First-principles data

| Crystal | Symmetry | Theory | Remark | net magnetic moment μ [μB/atom] |
|---|---|---|---|---|
| C2 Pb1 Ta1 Ti2 | P6$_3$/mmc, #194 | r2SCAN meta-GGA | - | 0.0 |
| Ca1 N8 | Im$\bar{3}$m, #229 | r2SCAN meta-GGA | - | 0.0 |
| Cd1 Cu4 Th1 | F$\bar{4}$3m, #216 | r2SCAN meta-GGA | - | 0.0 |
| ordered Mg$_{0.75}$Cd$_{0.25}$O | Pmmm, #47 | r2SCAN meta-GGA | - | 0.0 |
| Co3 Ge1 Si2 | P2$_1$, #4 | r2SCAN meta-GGA | - | 0.0 |
| NbO(AsO4) | Pna21 | r2SCAN meta-GGA | - | 0.0 |
| Bi1 La3 O2 | I4/mmm, #139 | r2SCAN meta-GGA | - | 0.0 |
| O5 Se2 Zn1 | Pbcn, #60 | r2SCAN meta-GGA | - | 0.0 |
| Lu1 O7 Sb1 Sc2 | Cmcm, #63 | r2SCAN meta-GGA | - | 0.0 |
| Ba1 S1 | Cmcm, #63 | HSE06+D3 | - | 0.0 |
| LuBi3O6 | C222 | r2SCAN+U | - | 0.0 |
| TaNb11Si11B | P1 | r2SCAN meta-GGA | - | 0.0 |
| Hf11 N10 Sn2 | P$\bar{3}$m1, #164 | r2SCAN meta-GGA | - | 0.0 |
| Hf1 In10 Nb3 | Amm2, #38 | r2SCAN meta-GGA | - | 0.0 |
| Ho1 O2 Rb1 | R$\bar{3}$m, #166 | r2SCAN meta-GGA | 4f moments left out | 0.0 |
| C5 Mo4 Ta2 | P2/m, #10 | r2SCAN meta-GGA | - | 0.0 |